DFT results

H at the Σ3 (112)[1-10] symmetric tilt grain boundary in fcc Ir, interstitial, 1.38 solute atoms per nm² / DFT (r2SCAN) / smallest distance between an hydrogen atom and any iridium atom 1.76 Å / q_Bader(H solute) -0.09 e / GB expansion along the plane normal, referenced to the clean GB 0.03 Å